Boltzmann equation in PET-MAD, on a structure that the potential relaxed and DFT didn't run on Be1 Cu2 Se4 Si1 (I4̄, No. 82), temperature: 300 finished: coherence (tunnelling) conductivity normalised to total κ_L at 300 K (BTE, MLIP force constants) = 2 %, MLIP-BTE ratio of four-phonon to total scattering for heat-conducting modes at T = 300 K = 11 %, mean free path above which phonons carry half of the heat at 300 K (Boltzmann transport, machine-learned potential) = 129.7 nm
r2SCAN run on Cs1 Ga1 O2 (C2/c, No. 15) finished: net spin moment = 0.00 Bohr magnetons per atom
r2SCAN+rVV10 with independent particles and r2SCAN+rVV10's gap run on Bi1 Br1 Se1 (Pnma, No. 62) finished: independent-particle electronic dielectric constant = 9.20, difference in optical absorption threshold between polarizations = 0.33 eV
PBE run on Ga3 Ir1 (Pnma, No. 62) finished: net spin moment = 0.00 Bohr magnetons per atom